Calculated properties

When an O monovacancy near the interface of SnO(001) capped with amorphous Al<sub>2</sub>O<sub>3</sub> (site in the amorphous Al<sub>2</sub>O<sub>3</sub> film, 3.8 Å off interface 2, CN = 3 (Al)) is calculated with r²SCAN+rVV10 (remark: one site in one model; one charge is only metastable; the same calculation in HSE06 missed its lab check), the ε(+1/0) − E<sub>VBM</sub>, SnO is -0.50 eV.